Computed values

We ran r2SCAN+SOC on a Ge(Ti) center in titanium disilicide [P3_212, #153] (1 of 9 replaced) and found that its density of states within about 0.4 eV of the Fermi level is 0.383 states/eV per atom.
We ran rev-vdW-DF2 on Hf2Zr2Se5Te3 [P3m1, #156] and found that its density of states within about 0.4 eV of the Fermi level is 0.270 states/eV per atom.
When a V(Zr)^0 center (8-fold site) in ScZr3Sn2 [P-4m2, #115] (24-atom supercell) is calculated with vdW-DF3-opt1, the density of states within about 0.4 eV of the Fermi level is 0.961 states/eV per atom.
When a Fe(In) center (3-fold site) in In3Se4 [R-3m, #166] (1 of 12 replaced) is calculated with r2SCAN+rVV10 (remark: doubtful: the run may have ended in a false, metastable or unconverged electronic or spin state), the density of states within about 0.4 eV of the Fermi level is 0.212 states/eV per atom, the spin polarisation near the Fermi level is -41.83 % and the net spin moment of the cell is 4.011 μB.
We ran vdW-DF2 on a neutral Pd vacancy in V6PdAl [Pm-3] (32-atom cell) and found that its density of states within about 0.4 eV of the Fermi level is 1.393 states/eV per atom.
When a neutral Ni-on-Al antisite (next to 6 Al, 1 Ni, 3 Pt and 4 Ru) in Ru2PtNiAl4 [R-3m] (32-atom cell) is calculated with HSE (remark: doubtful: the average over energy may be far from the value at the Fermi level itself, and can even change the other way), the density of states within about 0.4 eV of the Fermi level is 0.225 states/eV per atom.
When an As(Te) center in Ag2CdSiSe2Te2 [Fmm2, #42] (1 of 8 replaced) is calculated with GGA-PBEsol, the density of states within about 0.4 eV of the Fermi level is 0.162 states/eV per atom.
When a Vac(V)^0 center in NbVW [Imma, #74] (36-atom supercell) is calculated with HSE, the density of states within about 0.4 eV of the Fermi level is 0.446 states/eV per atom.